First-principles data

With PBEsol+D3(BJ), we obtain for a two-dimensional crystal of monoclinic ordered SnSSe$_{0.5}$Te$_{0.5}$ (Pm) (1 layer thick) a N(E) within ~0.2 eV of E$_F$ of 0.163 states/eV per atom.